Calculated properties

- Ni2TiW [No. 123]: PET-OMat-S (machine-learned potential) heat of formation -0.1 eV/atom